| compound | space group | case | functional | remark | calculated bandgap [eV] |
|---|---|---|---|---|---|
| rhombohedral Mg3Pb4S7 | R-3m, rhombohedral | ε_[0001] = +2.25%, uniaxial | r2SCAN meta-GGA | doubtful: the gap is so narrow that the bands may be crossed or inverted | 0.09 |